Computed values

LDA run on LaBi3In4O12 in Pm finished: formation energy referenced to the Pnma phases of LaInO₃ and BiInO₃ = 1.497 meV/atom